Simulation summary

Compound  Space group  System  Functional  Remark  Calculated band-gap energy [eV]
ZrCrSb  Pnma  under uniaxial strain of +0.8% in the [010] direction  DFT-HSE06  -  0.00
Al3B2Sb5  I-4m2  -  DFT-PBEsol  doubtful: the gap is so narrow that the bands may be crossed or inverted  0.09